Calculated properties

Q: What does HSE06 give for cubic lithium hexafluorogallate (Ia-3, No. 206)?
A: The calculated energy gap is 9.1 eV.

Task: estimate the r2SCAN result for hexagonal TmCuO2 (P63/mmc, No. 194) (remark: 4f levels left out).
Answer: calculated energy gap 2.9 eV